| Crystal | Symmetry | Case | Theory | T_N (HSE06, fit to magnetic configurations) [K] |
|---|---|---|---|---|
| Cs2NiO2 | I4/mmm | transition: Néel | HSE06 fit to orders, Monte Carlo | 2 |